Computed values

Within HSE06 with spin–orbit coupling, the GaAs–GaAs1−xPx (x = 0.125) heterointerface on a (001) GaAs substrate is found to have a conduction-band edge of GaAs0.875P0.125 above that of GaAs of 0.0630 eV, a valence-band edge of GaAs above that of GaAs0.875P0.125 of 0.0336 eV, a calculated bandgap of GaAs of 1.30 eV and a calculated bandgap of GaAs0.875P0.125 of 1.40 eV.
Hf3Fe on a-Al2O3 was studied in r²SCAN (remark: a learned potential made the glass), where its work function Φ of the detached electrode equals 3.48 eV and its unrelaxed W_sep equals 3.40 J/m2.
Fd-3m YPt2(111) on P-3m1 Ta2C(0001) was studied in r2SCAN+rVV10, where its work of separation (WoS) equals 4.97 J/m2, its shortest interfacial contact distance equals 2.71 angstrom and its contact potential difference Φ(YPt2) − Φ(Ta2C) equals -0.112 eV.
Within r2SCAN+rVV10, P6/mmm SrPd5(10-10) on R-3m KLaS2(0001) (remark: this method failed a lab check: work of separation) is found to have a work of separation (WoS) of 0.396 J/m2.
Si(100) on AlInP2(112) [zincblende (110)], fit 4 was studied in r2SCAN+rVV10, where its work of separation (WoS) equals 1.47 J/m2, its shortest interfacial contact distance equals 2.24 angstrom and its interface dipole potential equals 0.0947 eV.
Within a dielectric-dependent hybrid with spin–orbit coupling, the PbSnO3–BaxSr1−xHfO3 (x = 0.5) heterointerface on a (001) LaInO3 substrate (remark: this method failed a lab check: barrier for electrons) is found to have a conduction-band edge of Ba0.5Sr0.5HfO3 above that of PbSnO3 of 2.26 eV.
Within r2SCAN+rVV10, BL MgMoTeO6 (remark: this method failed a lab check: normal stiffness) is found to have a normal traction–separation stiffness of 111 GPa/nm.
Within r2SCAN+rVV10, Fm-3m Pt(111) on C2/c SrSiO3(10-1) (remark: this method failed a lab check: work of separation) is found to have a work of separation (WoS) of 0.843 J/m2.
MgSb2O6(100) on Ba2SnO4(001) was studied in r2SCAN+rVV10, where its work of separation (WoS) equals 0.453 J/m2, its shortest interfacial contact distance equals 2.71 angstrom and its interface dipole potential equals 1.99 eV.
Zr2Se(110) on AlAs(110) was studied in r2SCAN+rVV10, where its shortest interfacial contact distance equals 2.60 angstrom and its interface dipole potential equals -0.968 eV.
the cubic La(111)/BaS(100) interface was studied in r2SCAN+rVV10 with HSE06 band edges (remark: this method failed a lab check: a barrier's change between two metals on one substrate), where its n-type Schottky barrier equals 0.222 eV and its p-type Schottky barrier equals 2.84 eV.
Experimentally, Au on ZnSe has a Schottky barrier for electrons of 1.36 eV (300 K, n-type) and a Schottky barrier for holes of 1.34 eV (interface Fermi level relative to valence-band maximum). the Au(111)/ZnSe(111)A interface, fit 3 was studied in r2SCAN+rVV10 with HSE06 band edges (remark: this method failed a lab check: a barrier's change between two metals on one substrate), where its n-type Schottky barrier equals 1.36 eV and its p-type Schottky barrier equals 0.979 eV.